First-principles data

HISS run on a Ga dangling bond (backed by three N) with added H near the interface of Si3N4 on the polar faces of GaN, 0.6 Å into the GaN from interface 1, the Ga face, (0001), of GaN against Si3N4 (remark: one site in one model; a lower structure may be missing; not checked against measurements) finished: Eb vs. free H atom (EF = Ev + Eg/2 in GaN, > 0 if bound) = 2.48 eV
HSE06 run on O vacancy with added H near the amorphous HfO2/amorphous InGaZnO4 interface, z = 1.9 Å into amorphous HfO2, with z = 0 at interface 1 (remark: one site in one model; includes a wider rearrangement of the stack; a lower structure may be missing; the passivant doesn't stay bonded at the defect; not checked against measurements) finished: binding energy with respect to atomic H (positive = exothermic binding) at EF = EV of amorphous InGaZnO4 = 5.96 eV, Eb(H) at EF = midgap of a-InGaZnO4 (vs. free H atom, Eb > 0 means bound) = 4.65 eV, dissociation energy for release of a free H atom, EF = E_CBM of a-InGaZnO4 = 3.34 eV